Computed values

Task: estimate the HSE06 result for the point defect K_{In} in zinc-blende indium phosphide (F-43m).
Answer: ε(-1/-2) − Ev 0.92 eV and Ec − ε(-1/-2) 0.49 eV

Task: estimate the r2SCAN with HSE06 band edges result for Al on Sn's site in rutile SnO2 (P42/mnm) (remark: further charges may be stable).
Answer: ε(0/-1) − Ev 1.10 eV and Ec − ε(0/-1) 1.74 eV

Q: What does HSE06 give for Ni on Si's site in amorphous La2Si2O7 (mean over sites) (remark: this method failed its lab check; a learned potential made the glass)?
A: The ε(-1/-2) − Ev is 2.27 eV, the Ec − ε(-1/-2) is 3.56 eV, the ε(-2/-3) − Ev is 4.49 eV and the Ec − ε(-2/-3) is 1.35 eV.

Q: What does r2SCAN with HSE06 band edges give for interstitial B in Al4B6O15 (R3) (remark: further charges may be stable)?
A: The ε(+3/+1) − Ev is 2.76 eV, the Ec − ε(+3/+1) is 5.00 eV, the ε(+1/0) − Ev is 3.86 eV and the Ec − ε(+1/0) is 3.90 eV.

Q: What does PBE0 give for F on O's site next to Hf on Al's site in rhombohedral LaAlO3 (R-3c)?
A: The ε(+2/+1) − Ev is 5.72 eV.

Task: estimate the HSE06 result for interstitial H in Ti2Ru3As2 (R3m).
Answer: ε(+1/-1) − Ev 0.61 eV and Ec − ε(+1/-1) 0.28 eV

Task: estimate the HSE06 result for the point defect C_{O} in non-crystalline TiO2 (mean across sites) (remark: this method failed its lab check; a learned potential made the glass).
Answer: ε(+2/+1) − Ev 3.53 eV and Ec − ε(+2/+1) 0.71 eV

Task: estimate the HSE06 result for O on As's site in BeZnSn2As4 (I-4) (remark: further charges may be stable).
Answer: ε(+1/-1) − Ev 0.39 eV and Ec − ε(+1/-1) 0.76 eV

Task: estimate the HSE06 result for the point defect N_{Sb} in half-Heusler ZrRhSb (remark: further charges may be stable).
Answer: ε(-3/-4) − Ev 1.23 eV and Ec − ε(-3/-4) 0.30 eV

Q: What does HSE06 give for the point defect Al_{i} in hexagonal boron nitride (remark: further charges may be stable)?
A: The ε(-1/-2) − Ev is 5.43 eV and the Ec − ε(-1/-2) is 0.09 eV.

Task: estimate the HSE06 result for the point defect N_{Se} in AgCuCdSnSe4 (I-4).
Answer: ε(0/-1) − Ev 0.15 eV and Ec − ε(0/-1) 0.46 eV

Q: What does r2SCAN with HSE06 band edges give for the point defect O_{N} in baddeleyite-type niobium oxynitride (P2_1/c) (remark: further charges may be stable)?
A: The ε(+1/0) − Ev is 2.75 eV.

Q: What does r2SCAN with HSE06 band edges give for the point defect Bi_{Ta} in orthorhombic bismuth tantalate (remark: further charges may be stable)?
A: The ε(+2/0) − Ev is 0.33 eV.

Q: What does r²SCAN give for the point defect Ag_{i} in non-crystalline In2O3 (mean across sites) (remark: the same calculation in HSE06 failed its lab check; a learned potential made the glass)?
A: The ε(+2/+1) − Ev is 0.23 eV.

Task: estimate the DD-RSH-CAM result for Li on Mg's site in Mg6SnO8 (Fm-3m) (remark: further charges may be stable; The perfect crystal gains by a distortion that a defect or a carrier set off in another calculation, so it is probably unstable at 0 K, and these numbers are for the undistorted form).
Answer: ε(+1/0) − Ev 1.62 eV and Ec − ε(+1/0) 5.88 eV

Q: What does HSE06 give for S on P's site in CuGePS (R3m)?
A: The ε(+1/0) − Ev is 0.44 eV, the Ec − ε(+1/0) is 0.20 eV, the ε(0/-1) − Ev is 0.62 eV and the Ec − ε(0/-1) is 0.02 eV.

Q: What does r2SCAN with HSE06 band edges give for the point defect Gd_{Ca} in CaBi2O4 (C2/m) (remark: further charges may be stable; 4f levels left out)?
A: The ε(+1/0) − Ev is 2.90 eV and the Ec − ε(+1/0) is 0.02 eV.

Task: estimate the DD-RSH-CAM result for Se vacancy in CuZn2InSe4 (I-42m).
Answer: ε(+2/0) − Ev 0.84 eV and Ec − ε(+2/0) 1.16 eV

Q: What does HSE06 give for As on Se's site in AgScSe2 (P-3m1)?
A: The ε(0/-1) − Ev is 0.09 eV and the Ec − ε(0/-1) is 1.42 eV.

Task: estimate the DD-RSH-CAM result for the point defect V_{Bi} in Ca5Bi3F (I4/mcm) (Wyck. 8h, x/a = 0.34, y/b = 0.84, z/c = 0) (remark: further charges may be stable).
Answer: ε(+2/+1) − Ev 0.05 eV, Ec − ε(+2/+1) 0.37 eV, ε(+1/0) − Ev 0.42 eV and Ec − ε(+1/0) 0.00 eV

Q: What does DD-RSH-CAM give for the point defect V_{O} in pseudowollastonite (calcium metasilicate) (C2/c) (site (0.15, 0.15, 0.19), multiplicity 8, Wyckoff letter f) (remark: further charges may be stable)?
A: The ε(+2/+1) − Ev is 4.45 eV and the Ec − ε(+2/+1) is 4.49 eV.

Q: What does r2SCAN with HSE06 band edges give for Ga on N's site in zinc-blende GaN (F-43m) (remark: further charges may be stable)?
A: The ε(+4/+2) − Ev is 0.85 eV, the Ec − ε(+4/+2) is 2.15 eV and the Ec − ε(+1/0) is 1.03 eV.

Task: estimate the HSE06 result for the point defect Cr_{Cu} in copper selenophosphate (Pmn2_1) (Wyck. 2a, frac. coords. 0 0.15 0).
Answer: ε(+1/0) − Ev 0.20 eV and Ec − ε(+1/0) 0.86 eV

Task: estimate the r2SCAN with HSE06 band edges result for the point defect Nb_{Ti} in Ti3Sn7O20 (Cmmm) (4l Wyckoff site, x = 0, y = 0.5, z = 0.3) (remark: further charges may be stable).
Answer: ε(+1/0) − Ev 3.03 eV and Ec − ε(+1/0) 0.68 eV